DFT results

O vacancy plus H close to the interface between monoclinic-phase HfO2(001) and amorphous SiO2, 0.6 angstroms inside the SiO2 (amorphous) from interface 1
functional: HISS
remark: one site in one model; its rebonding leaves an atom further out short of a bond; the same calculation in HSE06 missed its lab check
(+1/-1) charge transition level above the VBM of monoclinic HfO2: 5.54 eV

a-In-Ga-O (cation ratio In:Ga = 1:2), O atom (bonded to 3 Ga; 3.49 Å from the defect) at interstitial H (charge -1; as a hydroxyl; nearest metals Ga at 2.4 Å, In at 2.8 Å, Ga at 2.9 Å, Ga at 3.1 Å and Ga at 3.4 Å)
functional: r²SCAN
remark: not checked against measurements; a learned potential made the glass; metals trap two of the electrons, and in HSE06 such forms are almost never as stable as charge +1; without the cell's charged background, about 0.2 eV higher per unit of positive charge; with the core hole its sign may differ
initial-state ΔBE(O 1s) vs. the O mean in the defect-free film: 0.43 eV
ΔE_B(O 1s, initial state) with respect to the same site in the defect-free cell: 0.14 eV

cubic ruthenium silicide (RuSi) [Pm-3m, #221], rhodium diffusion by exchange with a vacancy, substitutional on the Si site, paired with V_Si
functional: r²SCAN
Bader charge of Rh in the lowest-energy configuration: -0.20 e
magnetic moment of Rh in the lowest-energy state: 0 μ_B
ΔV_rel (ground state): -2.7 Å^3
shortest Rh-Ru distance in the lowest-energy state: 2.57 Å
shortest Rh-Si distance in the lowest-energy state: 2.86 Å

alpha-quartz SiO2 [P3221, #154], nitrogen–lithium complex (N_O–Li_i), charge -1, spin 1/2, about C1 symmetry, nucleus: O with 2 Si at 1.60 to 1.74 Å and 1 Li at 1.85 Å, 1.74 Å from the atom with the most spin
functional: HSE
remark: this charge is never the stable one
Fermi contact hyperfine coupling a_iso of ¹⁷O: -174 MHz
A_dip(¹⁷O) (A∥ = A_iso + 2A_dip): -13.7 MHz
eQV_zz/h at the ¹⁷O nucleus: -4.81 MHz
asymmetry parameter η: 0.45
spin-up minus spin-down electron count in the atom's Voronoi cell: 0.119 electrons
net s-electron spin within the atom's projector augmented-wave sphere: 0.018 electrons

clean tantalum (110) surface, ordered monolayer of the sulfonic acid C8H18O3S (R-SO3H → RSO3* + ½ H2, R = octyl), packing density 5.21 molecules/nm², 2 per supercell
functional: r2SCAN+rVV10 on rev-vdW-DF2 geometries
remark: this kind of calculation missed its lab check; such changes were mostly too negative
work function difference (coated minus uncoated): -2.90 eV

Ir(C2H4)2(acac) adsorbate on Ir(211) in the presence of 4.4 pre-adsorbed Al atoms per nm², 1.82 nm² cell, acac: acetylacetonate
functional: rev-vdW-DF2
remark: an adsorbed state may be short-lived
net Bader charge of the adsorbate: -1.95 e

Ru(10-10) slab, initially bare, with I surface coverage of 8.7 atoms per square nanometre, reaction I(g) → I(surface), surface unit cell of 0.92 nm²
functional: rev-vdW-DF2//r2SCAN+rVV10
remark: r2SCAN+rVV10 missed its lab check; its electronic state is in doubt; r2SCAN+rVV10's magnetism here may be an artefact
average reaction energy from zero to this coverage: -3.05 eV

cubic Ir-Al compound IrAl [Pm-3m, #221], vanadium diffusion by exchange with a vacancy, substitutional on the Ir site, paired with V_Ir
functional: optB86b-vdW on r2SCAN geometries
remark: not checked against measurements
binding energy of the solute–vacancy pair (positive values mean binding): 0.05 eV

a-Ga-Zn-O (cation ratio Ga:Zn = 5:1), Ga atom (neighbours O at 1.83, 1.94, 1.94, 1.95 and 2.07 Å; nearest metal Ga at 3.16 Å; 5.96 Å from the defect) at an O vacancy holding one H (charge 0; as H on metal; the missing O was bonded to 3 Ga; nearest metals Ga at 1.5 Å, Ga at 2.9 Å, Ga at 3.1 Å, Ga at 3.2 Å and Ga at 3.3 Å)
functional: HSE06 on r2SCAN geometries
remark: not checked against measurements; a learned potential made the glass; this method's Ga and In couplings were 30 to 70% too small in two measured radicals; the isotropic part lacks core polarization; this form is never the stable one in HSE06
Fermi contact term of the ⁶⁹Ga nucleus: 63.7 MHz
⁶⁹Ga hyperfine tensor principal component with the smallest absolute value: 60.3 MHz
gallium-69 principal hyperfine parameter A of intermediate magnitude: 60.5 MHz
principal value of A(⁶⁹Ga) with the largest magnitude: 70.4 MHz

the reaction Co(CO)4(g) + 6 SiH2I2(g) → CoSi2(s) + 4 SiHI3(g) + 4 CO(g) + 4 H2(g)
functional: RPBE//rev-vdW-DF2
remark: this method missed its lab check, putting depositions too far uphill
ΔE_rxn (electronic): 1.07 eV
Gibbs free energy of reaction at 200 °C and 1 bar partial pressure of each gas: -1.78 eV
Gibbs free energy of reaction at 300 °C and 1 bar partial pressure of each gas: -2.31 eV
Gibbs free energy of reaction at 400 °C and 1 bar partial pressure of each gas: -2.85 eV

H-terminated Si(110) (one H per surface Si atom), recoil ejection of H from the surface, 25° off-normal (outward) kick at a random open azimuth to the topmost H with 1 H-Si bond to the surface, 3.763 eV, one trajectory, 1.25 nm² cell, 0 K
functional: r2SCAN molecular dynamics
peak restoring force on H: 2.69 eV/Å
H rise at F_max: 0.64 Å
ejection angle from the surface normal as the H clears the surface: 81 °
in-plane E_k of the H recoil as it escapes the surface: 0.19 eV
substrate kinetic energy as the hydrogen atom escapes from the surface: 0.04 eV
greatest atomic displacement in the substrate at the instant the recoiling H escapes: 0.11 Å

cubic gallium antimonide (GaSb) [F-43m, #216], Sb knock-on, PKA coordinated by 4 Ga, 144-atom supercell, 0 K, recoil direction [-0.2 -1 -0.57], 29° from the direction to a bonded neighbor, impact parameter 1.3 Å with the Ga atom 2.3 Å ahead, single trajectory, PKA energy 14.3 eV
functional: PBEsol on r2SCAN geometries
remark: not checked against measurements
stored defect energy after relaxation: 3.18 eV